When an O atom (bonded to 2 In and 2 Ga at 2.00 to 2.28 Å) in amorphous In-Ga-Zn oxide (In:Ga:Zn = 3:2:1) (defect-free, quenched sample 8) is calculated with HSE06 on r2SCAN geometries (remark: such values missed their lab check; a learned potential made the glass), the quadrupole coupling C_Q of ¹⁷O is -2.75 MHz. When an O atom (bonded to 2 Ga and 1 Zn; 2.87 Å from the defect) at interstitial H (charge -1; as H on metal; nearest metals Zn at 1.6 Å, Ga at 2.1 Å, Ga at 2.4 Å, Zn at 3.0 Å and Zn at 3.1 Å) in amorphous Ga-Zn mixed oxide with a molar Ga-to-Zn ratio of 1:1 is calculated with LAK on r2SCAN geometries (remark: such values missed their lab check; a learned potential made the glass; usually not the lowest form at this charge), the quadrupole coupling C_Q of ¹⁷O is 4.24 MHz. We ran LAK on r2SCAN geometries on an O atom (bonded to 1 In, 1 Ga and 1 Zn; 2.83 Å from the defect) at an O vacancy holding one H (charge -1; as H on metal; the missing O was bonded to 2 Ga and 1 Zn; nearest metals Ga at 1.5 Å, Ga at 1.5 Å, Zn at 2.0 Å, Zn at 3.8 Å and In at 3.8 Å) in amorphous InGaZnO4 (remark: such values missed their lab check; a learned potential made the glass; metals trap two of the electrons, and in HSE06 such forms are almost never as stable as charge +1) and found that its quadrupole coupling C_Q of ¹⁷O is 3.95 MHz. When an O atom (bonded to 1 In and 2 Zn; to 1 In, 1 Ga and 2 Zn without the defect; 2.60 Å from the defect) at interstitial H (charge +1; as a hydroxyl; nearest metals Zn at 2.3 Å, Ga at 2.5 Å, Zn at 2.5 Å, In at 2.7 Å and Ga at 2.9 Å) in amorphous In-Ga-Zn oxide (In:Ga:Zn = 2:1:2) is calculated with r2SCAN (remark: such values missed their lab check; a learned potential made the glass), the quadrupole coupling C_Q of ¹⁷O is -2.74 MHz and the field-gradient asymmetry η is 0.42. We ran LAK on r2SCAN geometries on an O atom (bonded to 3 Ga; 3.33 Å from the defect) at an O vacancy holding one H (charge +1; as H on metal; the missing O was bonded to 3 Ga; nearest metals Ga at 1.9 Å, Ga at 2.0 Å, Ga at 2.4 Å, Ga at 2.8 Å and Ga at 3.6 Å) in non-crystalline Ga₂O₃ (remark: such values missed their lab check; a learned potential made the glass) and found that its quadrupole coupling C_Q of ¹⁷O is 5.87 MHz. When an O atom (bonded to 2 In and 2 Zn at 1.95 to 2.51 Å) in amorphous In-Zn mixed oxide with a molar In-to-Zn ratio of 1:2 (melt-quench model no. 6, without defects) is calculated with r2SCAN (remark: such values missed their lab check; a learned potential made the glass; the sign means little, as η is near 1), the quadrupole coupling C_Q of ¹⁷O is 2.88 MHz and the field-gradient asymmetry η is 0.92. When an O atom (bonded to 4 Zn; to 5 Zn without the defect; 2.90 Å from the defect) at an O vacancy with one H 2.4 Å away (charge -1; as H on metal; the missing O was bonded to 1 Ga and 3 Zn; the metals nearest to the vacant site are Zn at 1.6 Å, Ga at 1.8 Å, Zn at 2.0 Å, Zn at 2.5 Å and Zn at 3.5 Å) in amorphous Ga-Zn mixed oxide with a molar Ga-to-Zn ratio of 1:2 is calculated with LAK on r2SCAN geometries (remark: such values missed their lab check; a learned potential made the glass; metals trap two of the electrons, and in HSE06 such forms are almost never as stable as charge +1; the sign means little, as η is near 1), the quadrupole coupling C_Q of ¹⁷O is -1.94 MHz. When an O atom (bonded to 1 In and 3 Zn at 1.97 to 2.23 Å) in amorphous In-Zn mixed oxide with a molar In-to-Zn ratio of 1:1 (melt-quench model no. 5, without defects) is calculated with HSE06 on r2SCAN geometries (remark: such values missed their lab check; a learned potential made the glass), the quadrupole coupling C_Q of ¹⁷O is -1.87 MHz. We ran HSE06 on r2SCAN geometries on an O atom (bonded to 4 In at 2.11 to 2.30 Å) in non-crystalline In₂O₃ (melt-quench model no. 5, without defects) (remark: such values missed their lab check; a learned potential made the glass) and found that its quadrupole coupling C_Q of ¹⁷O is 2.35 MHz. We ran HSE06 on r2SCAN geometries on an O atom (bonded to 1 Ga and 3 Zn at 1.95 to 2.09 Å) in non-crystalline In–Ga–Zn oxide with [In]:[Ga]:[Zn] = 2:1:3 (melt-quench model no. 7, without defects) (remark: such values missed their lab check; a learned potential made the glass) and found that its quadrupole coupling C_Q of ¹⁷O is 3.34 MHz. When an O atom (bonded to 2 In and 2 Zn; 2.54 Å from the defect) at an O vacancy (charge +2; the missing O was bonded to 2 In and 2 Zn; nearest metals Zn at 2.2 Å, Zn at 2.2 Å, Ga at 2.7 Å, In at 2.8 Å and In at 2.9 Å) in non-crystalline In–Ga–Zn oxide with [In]:[Ga]:[Zn] = 1:1:4 is calculated with r2SCAN (remark: such values missed their lab check; a learned potential made the glass), the quadrupole coupling C_Q of ¹⁷O is -3.31 MHz and the field-gradient asymmetry η is 0.26. When an O atom (bonded to 1 In, 1 Ga and 2 Zn at 1.86 to 2.37 Å) in amorphous In-Ga-Zn oxide (In:Ga:Zn = 5:1:3) (defect-free, quenched sample 6) is calculated with r2SCAN (remark: such values missed their lab check; a learned potential made the glass), the quadrupole coupling C_Q of ¹⁷O is -3.66 MHz and the field-gradient asymmetry η is 0.12. When an O atom (bonded to 4 In; 3.43 Å from the defect) at an O vacancy (charge +2; the missing O was bonded to 3 In; nearest metals In at 2.4 Å, In at 2.6 Å, In at 2.8 Å, In at 2.8 Å and Ga at 2.9 Å) in amorphous In-Ga mixed oxide with a molar In-to-Ga ratio of 3:1 is calculated with HSE06 on r2SCAN geometries (remark: such values missed their lab check; a learned potential made the glass), the quadrupole coupling C_Q of ¹⁷O is -1.64 MHz. When an O atom (bonded to 3 Ga at 1.83 to 1.88 Å) in amorphous In-Ga mixed oxide with a molar In-to-Ga ratio of 1:2 (melt-quench model no. 5, without defects) is calculated with HSE06 on r2SCAN geometries (remark: such values missed their lab check; a learned potential made the glass), the quadrupole coupling C_Q of ¹⁷O is 5.55 MHz. We ran LAK on r2SCAN geometries on an O atom (bonded to 1 In and 2 Zn; 2.73 Å from the defect) at interstitial H (charge -1; as H on metal; nearest metals Zn at 1.6 Å, Zn at 1.7 Å, Zn at 2.7 Å, In at 2.9 Å and Zn at 3.2 Å) in amorphous In-Zn oxide (In:Zn = 1:3) (remark: such values missed their lab check; a learned potential made the glass; usually not the lowest form at this charge; includes a lasting rearrangement of the glass) and found that its quadrupole coupling C_Q of ¹⁷O is -3.13 MHz. We ran HSE06 on r2SCAN geometries on an O atom (bonded to 3 Ga at 1.87 to 1.88 Å) in amorphous In-Ga mixed oxide with a molar In-to-Ga ratio of 1:5 (melt-quench model no. 3, without defects) (remark: such values missed their lab check; a learned potential made the glass) and found that its quadrupole coupling C_Q of ¹⁷O is 6.30 MHz. When an O atom (bonded to 3 In and 1 Zn; 2.60 Å from the defect) at interstitial H (charge -1; as H on metal; nearest metals In at 1.7 Å, In at 1.8 Å, In at 2.7 Å, Zn at 3.4 Å and Zn at 3.6 Å) in amorphous In-Zn mixed oxide with a molar In-to-Zn ratio of 5:1 is calculated with LAK on r2SCAN geometries (remark: such values missed their lab check; a learned potential made the glass; usually not the lowest form at this charge; the sign means little, as η is near 1), the quadrupole coupling C_Q of ¹⁷O is -1.61 MHz. We ran LAK on r2SCAN geometries on an O atom (bonded to 1 In and 3 Zn; 3.01 Å from the defect) at an O vacancy (charge 0; the missing O was bonded to 2 In and 2 Zn; nearest metals In at 1.5 Å, Zn at 2.0 Å, In at 2.5 Å, Zn at 2.5 Å and Zn at 3.3 Å) in amorphous In-Zn mixed oxide with a molar In-to-Zn ratio of 1:5 (remark: such values missed their lab check; a learned potential made the glass; includes a lasting rearrangement of the glass) and found that its quadrupole coupling C_Q of ¹⁷O is -2.07 MHz. We ran r2SCAN on an O atom (bonded to 3 Ga; 2.88 Å from the defect) at an O vacancy holding one H (charge +1; as H on metal; the missing O was bonded to 3 Ga; nearest metals Ga at 1.7 Å, Ga at 1.9 Å, Ga at 2.4 Å, Ga at 3.6 Å and Ga at 3.8 Å) in non-crystalline In–Ga–Zn oxide with [In]:[Ga]:[Zn] = 1:4:1 (remark: such values missed their lab check; a learned potential made the glass) and found that its quadrupole coupling C_Q of ¹⁷O is 4.92 MHz and its field-gradient asymmetry η is 0.69. When an O atom (bonded to 2 In and 2 Ga; 2.65 Å from the defect) at interstitial H (charge -1; as H on metal; nearest metals In at 1.8 Å, Ga at 2.5 Å, Ga at 2.8 Å, Ga at 2.9 Å and Ga at 3.0 Å) in amorphous In-Ga mixed oxide with a molar In-to-Ga ratio of 2:1 is calculated with LAK on r2SCAN geometries (remark: such values missed their lab check; a learned potential made the glass; usually not the lowest form at this charge; includes a lasting rearrangement of the glass), the quadrupole coupling C_Q of ¹⁷O is -3.66 MHz. When an O atom (bonded to 1 In, 1 Ga and 1 Zn; 3.35 Å from the defect) at interstitial H (charge -1; as a hydroxyl; nearest metals Zn at 2.4 Å, Zn at 2.5 Å, Zn at 2.6 Å, Zn at 2.7 Å and In at 2.8 Å) in amorphous In-Ga-Zn oxide (In:Ga:Zn = 1:1:2) is calculated with LAK on r2SCAN geometries (remark: such values missed their lab check; a learned potential made the glass; it may ionize in a larger cell; metals trap two of the electrons, and in HSE06 such forms are almost never as stable as charge +1), the quadrupole coupling C_Q of ¹⁷O is 3.97 MHz. We ran HSE06 on r2SCAN geometries on an O atom (neighbours In at 2.16 Å (which has 6 O), In at 2.16 Å (6 O), In at 2.18 Å (6 O), In at 2.19 Å (5 O); 3.65 Å from the defect) at an O vacancy (charge +2; the missing O was bonded to 2 In and 1 Ga; nearest metals Ga at 2.1 Å, In at 2.4 Å, In at 2.4 Å, Zn at 2.9 Å and In at 3.5 Å) in amorphous In-Ga-Zn oxide (In:Ga:Zn = 10:1:1) (remark: such values missed their lab check; a learned potential made the glass) and found that its quadrupole coupling C_Q of ¹⁷O is 0.65 MHz and its field-gradient asymmetry η is 0.07. We ran LAK on r2SCAN geometries on an O atom (bonded to 2 Ga and 1 Zn; 2.75 Å from the defect) at interstitial H (charge +1; as a hydroxyl; nearest metals Ga at 2.4 Å, Ga at 2.5 Å, Zn at 2.8 Å, In at 3.4 Å and Zn at 3.5 Å) in non-crystalline In–Ga–Zn oxide with [In]:[Ga]:[Zn] = 1:3:6 (remark: such values missed their lab check; a learned potential made the glass) and found that its quadrupole coupling C_Q of ¹⁷O is 4.74 MHz. We ran LAK on r2SCAN geometries on an O atom (bonded to 3 In; to 4 In without the defect; 3.25 Å from the defect) at an O vacancy holding two H (charge +2; as one H on metal and a hydroxyl; the missing O was bonded to 4 In; nearest metals In at 2.1 Å, In at 2.5 Å, In at 2.6 Å, In at 3.1 Å and In at 3.7 Å) in non-crystalline In–Ga–Zn oxide with [In]:[Ga]:[Zn] = 3:1:1 (remark: such values missed their lab check; a learned potential made the glass) and found that its quadrupole coupling C_Q of ¹⁷O is -3.63 MHz. We ran LAK on r2SCAN geometries on an O atom (neighbours In at 2.04 Å (which has 6 O), In at 2.08 Å (5 O), In at 2.23 Å (3 O); 2.43 Å from the defect) at an O vacancy with one H 2.8 Å away (charge -1; as H on metal; the missing O was bonded to 3 In; the metals nearest to the vacant site are In at 1.4 Å, Zn at 2.0 Å, Zn at 2.4 Å, In at 2.5 Å and Zn at 3.2 Å) in amorphous In-Zn oxide (In:Zn = 2:1) (remark: such values missed their lab check; a learned potential made the glass; the structure isn't a minimum in HSE06; it may ionize in a larger cell; metals trap two of the electrons, and in HSE06 such forms are almost never as stable as charge +1) and found that its quadrupole coupling C_Q of ¹⁷O is 3.58 MHz and its field-gradient asymmetry η is 0.19. When an O atom (bonded to 3 Ga; 3.91 Å from the defect) at interstitial H (charge -1; as H on metal; nearest metals Ga at 1.7 Å, Zn at 1.7 Å, Ga at 3.0 Å, Ga at 3.1 Å and Ga at 3.2 Å) in amorphous Ga-Zn oxide (Ga:Zn = 5:1) is calculated with HSE06 on r2SCAN geometries (remark: such values missed their lab check; a learned potential made the glass; usually not the lowest form at this charge; includes a lasting rearrangement of the glass), the quadrupole coupling C_Q of ¹⁷O is 4.83 MHz. We ran LAK on r2SCAN geometries on an O atom (bonded to 3 In and 1 Zn; to 4 In without the defect; 3.77 Å from the defect) at an O vacancy (charge +2; the missing O was bonded to 3 In and 1 Ga; nearest metals In at 2.4 Å, In at 2.4 Å, In at 2.5 Å, Ga at 2.6 Å and Ga at 2.6 Å) in non-crystalline In–Ga–Zn oxide with [In]:[Ga]:[Zn] = 2:3:1 (remark: such values missed their lab check; a learned potential made the glass; includes a lasting rearrangement of the glass) and found that its quadrupole coupling C_Q of ¹⁷O is 3.08 MHz. When an O atom (bonded to 1 In, 1 Ga and 1 Zn; 1.92 Å from the defect) at interstitial H (charge +1; as a hydroxyl; nearest metals Zn at 2.4 Å, Ga at 2.5 Å, In at 2.7 Å, In at 2.7 Å and In at 3.0 Å) in non-crystalline In–Ga–Zn oxide with [In]:[Ga]:[Zn] = 5:1:6 is calculated with LAK on r2SCAN geometries (remark: such values missed their lab check; a learned potential made the glass; includes a lasting rearrangement of the glass; the sign means little, as η is near 1), the quadrupole coupling C_Q of ¹⁷O is 3.14 MHz. When an O atom (bonded to 3 Ga and 1 Zn; 3.75 Å from the defect) at interstitial H (charge -1; as a hydroxyl; nearest metals Ga at 2.5 Å, Zn at 2.5 Å, Zn at 2.5 Å, Zn at 2.6 Å and Ga at 2.7 Å) in amorphous Ga-Zn mixed oxide with a molar Ga-to-Zn ratio of 2:1 is calculated with LAK on r2SCAN geometries (remark: such values missed their lab check; a learned potential made the glass; metals trap two of the electrons; includes a lasting rearrangement of the glass), the quadrupole coupling C_Q of ¹⁷O is -2.29 MHz. When an O atom (bonded to 1 In, 1 Ga and 1 Zn; 3.44 Å from the defect) at an O vacancy (charge 0; the missing O was bonded to 1 In and 2 Zn; nearest metals Zn at 1.6 Å, In at 1.6 Å, Zn at 1.9 Å, Ga at 3.4 Å and Ga at 3.6 Å) in non-crystalline In–Ga–Zn oxide with [In]:[Ga]:[Zn] = 1:2:1 is calculated with LAK on r2SCAN geometries (remark: such values missed their lab check; a learned potential made the glass; the sign means little, as η is near 1), the quadrupole coupling C_Q of ¹⁷O is 3.69 MHz. When an O atom (bonded to 3 In; 3.33 Å from the defect) at an O vacancy holding two H (charge +2; as one H on metal and a hydroxyl; the missing O was bonded to 2 In and 1 Ga; nearest metals Ga at 1.8 Å, In at 2.3 Å, In at 2.9 Å, In at 3.7 Å and Ga at 3.7 Å) in amorphous In-Ga oxide (In:Ga = 1:1) is calculated with LAK on r2SCAN geometries (remark: such values missed their lab check; a learned potential made the glass), the quadrupole coupling C_Q of ¹⁷O is 5.33 MHz.